Computed values

According to DFT-PBE, tetragonal Nd1 Ni2 O4 (space group #88) (remark: 4f moments left out) has a maximum on-site magnetic moment of 0.41 μB, a saturation magnetisation μ_0M_s of 0.14 T, a magnitude of the spin polarization at the Fermi level of 100 % and an energy by which FM order is favored over the best competing order of 13 meV per magnetic atom.

At the r²SCAN+U level, cubic F6 Mn1 Pt1 (space group #225) shows a maximum on-site magnetic moment of 4.12 μB, a saturation magnetisation μ_0M_s of 0.00 T and an energy by which FM order is favored over the best competing order of -21 meV per magnetic atom.

At the r²SCAN+U+rVV10 level, Ba4FeO5 (space group Pmmm) shows a maximum on-site magnetic moment of 3.38 μB, a saturation magnetisation μ_0M_s of 0.00 T and an energy by which FM order is favored over the best competing order of -89 meV per magnetic atom.

At the DFT-r2SCAN level, monoclinic Ag1 Ca3 O6 Ru1 (space group #15) shows a maximum on-site magnetic moment of 1.54 μB, a saturation magnetisation μ_0M_s of 0.00 T and an energy by which FM order is favored over the best competing order of -16 meV per magnetic atom.